Compound  Space group  System  Functional  Remark  Result
the gas-phase dissociative ionization e⁻ + CFClI2 → CFI2⁺ + Cl + 2 e⁻  -  -  ωB97M-V//ωB97X-D3(BJ)  -  thermodynamic threshold energy at 0 K 10.82 eV
wurtzite AlN  #186  Se substituting for N  HSE06 hybrid DFT  -  shortest Se–Al bond length, q = 0 2.28 Å; Se dopant offset from the lattice site at q = 0 0.11 Å
In-site-doped InAs (F-43m) with 5.6×10²⁰ Cd atoms per cm³ (3.12% of that sublattice)  -  periodic array of neutral dopants, at the undoped r2SCAN+rVV10 lattice, no spin-orbit coupling  HSE06 on r²SCAN geometries  this method missed its lab check  computed Δ(EC − EV) on doping for the host-like band edges -0.015 eV
single Rh adatom at a B-type step on Rh(111) with Ta in every other edge site  -  -  transition-state theory on RPBE with PBEsol's prefactor  the same calculation in r2SCAN+rVV10 missed its lab check on barriers; the added element's arrangement is assumed  step-down hop rate per path at 25 °C 420000 s⁻¹; step-down hop rate per path at 100 °C 9.2e+06 s⁻¹; step-down hop rate per path at 250 °C 3.1e+08 s⁻¹; step-down hop rate per path at 400 °C 2.2e+09 s⁻¹
NiAl  #221  Al_Ni–Ni_i complex, lowest such form found  RPBE + dilute-defect thermodynamics  not checked against measurements  effective formation energy at 300 °C in the stoichiometric crystal 5.00 eV; effective defect formation energy E_f,eff from the local Arrhenius slope of concentration at 300 °C, off-stoichiometric with 0.2 at.% excess Al 4.39 eV; effective defect formation energy E_f,eff from the local Arrhenius slope of concentration at 300 °C, off-stoichiometric with 0.2 at.% excess Ni 5.31 eV
Ni  #225  bound vacancy–chlorine pair, ferromagnetic  RPBE  not checked against measurements  log₁₀ cv for 50% Cl trapping at 100 °C (cv in vacancies per host atom) -49.8; log₁₀ cv for 50% Cl trapping at 400 °C (cv in vacancies per host atom) -28.6; log₁₀ cv for 50% Cl trapping at 800 °C (cv in vacancies per host atom) -18.8
gas-phase dissociative ionization e⁻ + Si(OH)2(OEt)2 → Si(OH)(OEt)2⁺ + OH + 2 e⁻  -  -  ωB97M-V//ωB97X-D3(BJ)  not checked against measurements  thermodynamic threshold energy at 0 K 11.87 eV
the second intermediate in the aqueous cleavage of the Si-N bond of Si(NH2)3-NHSiH3 (a cluster model of silicon nitride) by NH3  -  3 further explicit waters, etchant at 1 mol/L, associative path; at this point: adduct  B3LYP-D4/C-PCM  -  silicon–nitrogen separation along the bond to the leaving group 1.940 Å
α-Al2O3  -  N substituting for O, charge +5, N relaxed off the site, like an interstitial beside a vacancy, no free-carrier scattering, 1e20 defects/cm³  HSE06 (partly with r²SCAN force constants) + T-matrix and Boltzmann transport  the same calculation in r2SCAN missed its lab check on dopants that give free carriers; the defect's scattering is probably a little low  mean phonon-defect scattering rate τ⁻¹ at 2 THz from the force-constant perturbation VK alone 3.7 ns⁻¹; mean phonon-defect scattering rate τ⁻¹ at 3 THz from the force-constant perturbation VK alone 20 ns⁻¹; mean phonon-defect scattering rate τ⁻¹ at 4 THz from the force-constant perturbation VK alone 90 ns⁻¹; mean phonon-defect scattering rate τ⁻¹ at 6 THz from the force-constant perturbation VK alone 390 ns⁻¹; mean phonon-defect scattering rate τ⁻¹ at 8 THz from the force-constant perturbation VK alone 350 ns⁻¹; mean phonon-defect scattering rate τ⁻¹ at 12 THz from the force-constant perturbation VK alone 340 ns⁻¹
W-on-Mo substitutional defect at a C11b MoSi2 (112)/[1-10] symmetric tilt boundary  -  1.22 solute atoms per nm²  r2SCAN meta-GGA  the solute's site lies off the boundary plane  shortest W–Si interatomic distance 2.59 Å; Bader partial charge on the W solute 0.32 e; extra boundary-normal displacement of the grains compared with the clean boundary (positive = expansion) 0.00 Å
c-In2O3  -  C substituting for O complexed with Zn substituting for In, charge +3, C1 symmetry, local vibrational mode: the 2nd highest of 3  PBEsol at r²SCAN's lattice  its lab check passed, but had no case like this  harmonic wavenumber ν̃ 1253 cm^-1
interstitially incorporated O2 molecule in amorphous InGaZnO4 prepared by melt quenching at 3 K/ps  -  mean over sites beside voids, Fermi level at the conduction band minimum, against O2 gas  HSE06 (relaxed in HSE06)  a learned potential made the glass; not checked against measurements, and a related check on crystals missed; without dispersion  E_form, charge state 0 1.13 eV; E_form, charge state -1 0.45 eV; E_form, charge state -2 -0.02 eV
gas-phase reaction SiH2(NMe2)2 + NH3 → SiH(NH2)(NMe2)2 + H2  -  -  transition-state theory on r²SCAN-D4//PBE0-D3(BJ)  not checked against measurements; the barrier from the reactants' complex may be much higher  log10 of the effective first-order rate constant in s⁻¹ for 100 Pa of coreactant at 200 °C -12.6; log10 of the effective first-order rate constant in s⁻¹ for 100 Pa of coreactant at 300 °C -10.1; log10 of the effective first-order rate constant in s⁻¹ for 100 Pa of coreactant at 400 °C -8.4
loss of one H atom from adsorbed CH3O to the surface, forming HCHO* and H*, on Si-terminated CoSi2(111)  -  -  rev-vdW-DF2  this method missed its lab check  barrier height from the adsorbed reactant to the transition state 1.13 eV
diamond-cubic Ge  #227  interstitial Ti, in the lowest form on its migration path  r2SCAN meta-GGA  this method missed its lab check  relaxation volume of the defect with charge +1, electron chemical potential at the VBM 14.4 Å³; charge-state +1 relaxation volume, Fermi level pinned to the conduction band edge 21.9 Å³
amorphous SiO2 with 4.1 OH/nm²  -  full inhibitor layer of (dimethylamino)dimethyl(octyl)silane (bound by SiMe2(nOct)(NMe2) + H* → SiC10H23* + C2H7N), 1.45 nm² cell, 2.8 molecules per nm²  r²SCAN+rVV10  this method missed its lab check on layers' densities and losses; one patch of a glass that a learned potential made; the slab has a lower form  mean reaction energy per molecule -1.22 eV; ΔE_rxn for re-adsorbing the most weakly bound molecule -1.33 eV